Calculated properties

crystal & space group & theory & remark & result & experiment \\
\hline
Fe$_{3}$ZrGe$_{2}$ & P6$_{3}$/mmc & DFT (r2SCAN) & - & largest local moment 2.82 Bohr magnetons; magnetization 0.00 T; abs(P(E$_{F}$)) 0.00 %; ferromagnetic stabilization energy relative to the lowest competing magnetic order -51 meV per magnetic atom & - \\
Rh2Pd13 & P-1 & DFT (r2SCAN) & - & largest local moment 1.43 Bohr magnetons; magnetization 0.44 T; abs(P(E$_{F}$)) 70 %; ferromagnetic stabilization energy relative to the lowest competing magnetic order 91 meV per magnetic atom & - \\
PtNb8Se20 & C2/m & r2SCAN+rVV10 & - & largest local moment 0.34 Bohr magnetons; magnetization 0.00 T; abs(P(E$_{F}$)) 0.00 %; ferromagnetic stabilization energy relative to the lowest competing magnetic order -4 meV per magnetic atom & - \\
Rb2WF6 & I4/mmm & r2SCAN+U & the magnetic order is undecided & largest local moment 0.92 Bohr magnetons; magnetization 0.14 T; ferromagnetic stabilization energy relative to the lowest competing magnetic order 0.0 meV per magnetic atom & - \\
NiFe$_{2}$B & Pnma & DFT (r2SCAN) & - & largest local moment 2.51 Bohr magnetons; magnetization 1.55 T; abs(P(E$_{F}$)) 36 %; ferromagnetic stabilization energy relative to the lowest competing magnetic order 109 meV per magnetic atom & - \\
TmFe4B & P6/mmm & DFT (r2SCAN) & 4f moments left out & largest local moment 2.77 Bohr magnetons; magnetization 1.27 T; abs(P(E$_{F}$)) 8 %; ferromagnetic stabilization energy relative to the lowest competing magnetic order 26 meV per magnetic atom & saturation moment per atom = 0.193 μB (CeCo4B type, 4.2 K) \\
CrMn$_{7}$Ba$_{16}$O$_{32}$ & C2/m & r2SCAN+U & - & largest local moment 3.15 Bohr magnetons; magnetization 0.00 T; ferromagnetic stabilization energy relative to the lowest competing magnetic order -10 meV per magnetic atom & - \\
NiHf$_{4}$Si & P4/mcc & DFT (r2SCAN) & the magnetic order is undecided & largest local moment 0.05 Bohr magnetons; magnetization 0.05 T; abs(P(E$_{F}$)) 9 % & - \\
FeGa2Se4 & I-4 & DFT (r2SCAN) & - & largest local moment 3.35 Bohr magnetons; magnetization 0.00 T; ferromagnetic stabilization energy relative to the lowest competing magnetic order -5 meV per magnetic atom & - \\
V$_{5}$Ba$_{2}$O$_{9}$ & P4/mmm & DFT (r2SCAN) & the magnetic order is undecided & largest local moment 0.90 Bohr magnetons; magnetization 0.00 T; abs(P(E$_{F}$)) 12 % & - \\
Bi$_{3}$Ca$_{5}$O & P6$_{3}$/mcm & DFT (r2SCAN) & the magnetic order is undecided & largest local moment 0.04 Bohr magnetons; magnetization 0.02 T; abs(P(E$_{F}$)) 26 %; ferromagnetic stabilization energy relative to the lowest competing magnetic order 0.0 meV per magnetic atom & - \\
AgHf14ZrO32 & P1 & DFT (r2SCAN) & the magnetic order is undecided & largest local moment 0.37 Bohr magnetons; magnetization 0.02 T; ferromagnetic stabilization energy relative to the lowest competing magnetic order 0.0 meV per magnetic atom & - \\
Mo$_{7}$VBr$_{16}$Cl$_{8}$ & Cm & r2SCAN+U+rVV10 & the magnetic order is undecided & largest local moment 2.12 Bohr magnetons; magnetization 0.06 T; ferromagnetic stabilization energy relative to the lowest competing magnetic order -102 meV per magnetic atom & - \\
Ni$_{2}$PbF$_{6}$ & P$\bar{3}$1m & r2SCAN+U & the magnetic order is undecided & largest local moment 1.75 Bohr magnetons; magnetization 0.00 T; ferromagnetic stabilization energy relative to the lowest competing magnetic order 0.0 meV per magnetic atom & - \\
LaMnSbO6 & P312 & DFT (r2SCAN) & - & largest local moment 2.52 Bohr magnetons; magnetization 0.00 T; ferromagnetic stabilization energy relative to the lowest competing magnetic order -3 meV per magnetic atom & - \\
TiHf$_{4}$N$_{4}$ & I4/m & r2SCAN+rVV10 & the magnetic order is undecided & largest local moment 0.14 Bohr magnetons; magnetization 0.03 T; abs(P(E$_{F}$)) 24 %; ferromagnetic stabilization energy relative to the lowest competing magnetic order 0.0 meV per magnetic atom & - \\
Pb$_{8}$Ge$_{7}$VF$_{48}$ & P$\bar{1}$ & PBE0 & the magnetic order is undecided & largest local moment 0.77 Bohr magnetons; magnetization 0.01 T & - \\
NiSi2Tb3 & #62 & DFT (r2SCAN) & 4f moments left out; the magnetic order is undecided & largest local moment 0.09 Bohr magnetons; magnetization 0.08 T; abs(P(E$_{F}$)) 22 % & - \\
RbFe2As2 & I4/mmm & DFT (r2SCAN) & - & largest local moment 2.96 Bohr magnetons; magnetization 0.00 T; ferromagnetic stabilization energy relative to the lowest competing magnetic order -404 meV per magnetic atom & - \\
OsGd$_{2}$ & Fm$\bar{3}$m & r2SCAN+rVV10 & - & largest local moment 7.11 Bohr magnetons; magnetization 0.00 T; abs(P(E$_{F}$)) 0.00 %; ferromagnetic stabilization energy relative to the lowest competing magnetic order -5 meV per magnetic atom & - \\
Gd(SH)S & R-3m & r2SCAN+rVV10 & - & largest local moment 6.96 Bohr magnetons; magnetization 0.00 T; ferromagnetic stabilization energy relative to the lowest competing magnetic order -1 meV per magnetic atom & - \\
LiMnC$_{2}$O$_{6}$ & P$\bar{1}$ & r2SCAN+U & - & largest local moment 3.44 Bohr magnetons; magnetization 0.00 T; ferromagnetic stabilization energy relative to the lowest competing magnetic order -7 meV per magnetic atom & - \\
CoS & F$\bar{4}$3m & DFT (r2SCAN) & - & largest local moment 2.15 Bohr magnetons; magnetization 0.00 T; ferromagnetic stabilization energy relative to the lowest competing magnetic order -207 meV per magnetic atom & - \\
AuPtTi$_{6}$ & Pm$\bar{3}$ & DFT (r2SCAN) & - & largest local moment 0.28 Bohr magnetons; magnetization 0.00 T; abs(P(E$_{F}$)) 0.00 %; ferromagnetic stabilization energy relative to the lowest competing magnetic order -7 meV per magnetic atom & - \\
NbCoBa$_{4}$O$_{8}$ & Cmmm & DFT (r2SCAN) & - & largest local moment 2.88 Bohr magnetons; magnetization 0.00 T; ferromagnetic stabilization energy relative to the lowest competing magnetic order -20 meV per magnetic atom & - \\
VPbTeO$_{6}$ & P$\bar{3}$1c & r2SCAN+U & - & largest local moment 0.81 Bohr magnetons; magnetization 0.00 T; ferromagnetic stabilization energy relative to the lowest competing magnetic order -5 meV per magnetic atom & - \\
MoSi$_{8}$As$_{7}$S$_{8}$ & P1 & r2SCAN+rVV10 & the magnetic order is undecided & largest local moment 1.94 Bohr magnetons; magnetization 0.07 T; ferromagnetic stabilization energy relative to the lowest competing magnetic order -8 meV per magnetic atom & - \\
SnFeRh$_{2}$ & Fm$\bar{3}$m & DFT (r2SCAN) & - & largest local moment 3.37 Bohr magnetons; magnetization 0.00 T; abs(P(E$_{F}$)) 0.00 %; ferromagnetic stabilization energy relative to the lowest competing magnetic order -13 meV per magnetic atom & SnFeRh2 (tetragonally distorted Heusler, I4/mmm): saturation moment per atom = 0.925 μB (4.2 K) \\
Ga$_{3}$Fe$_{2}$Mn$_{4}$ & P$\bar{3}$m1 & DFT (r2SCAN) & - & largest local moment 3.48 Bohr magnetons; magnetization 1.80 T; abs(P(E$_{F}$)) 35 %; ferromagnetic stabilization energy relative to the lowest competing magnetic order 20 meV per magnetic atom & - \\
AlB2-type MnB$_{2}$ & P6/mmm & DFT (r2SCAN) & - & largest local moment 2.90 Bohr magnetons; magnetization 0.00 T; abs(P(E$_{F}$)) 0.00 %; ferromagnetic stabilization energy relative to the lowest competing magnetic order -212 meV per magnetic atom & ordered moment = 2.6 μB (for Mn, 77 K), saturation moment per atom = 0.19 μB (per Mn atom, corrected for Mn3B4 impurity) \\
GaY & Cmcm & DFT (r2SCAN) & - & largest local moment 0.10 Bohr magnetons; magnetization 0.06 T; abs(P(E$_{F}$)) 42 %; ferromagnetic stabilization energy relative to the lowest competing magnetic order 11 meV per magnetic atom & - \\
LiCrTiO4 & Imma & DFT (r2SCAN) & - & largest local moment 2.36 Bohr magnetons; magnetization 0.00 T; ferromagnetic stabilization energy relative to the lowest competing magnetic order -35 meV per magnetic atom & - \\